Calculated properties

formula & symmetry & case & method & remark & result \\
\hline
Mg$_{6}$Se$_{2}$STe$_{3}$ & #157 & - & DFT (r2SCAN) & - & electron effective mass 0.24 mₑ \\
NbRuGe & P-6m2 & neutral Ru-on-Ge antisite, 36-atom cell, from the pure elements & optB88-vdW & doubtful: it includes the strain energy of another functional's geometry & defect formation enthalpy ΔH$_{f}$ 1.43 eV \\
ZrNbNiP & #11 & - & DFT (PBEsol) & - & mean atomic volume 15.2 Å^3/atom \\
HfNi$_{2}$Si$_{2}$ (100) & #129 & 3.7 Å film & HISS & - & calculated band-gap energy 0.00 eV \\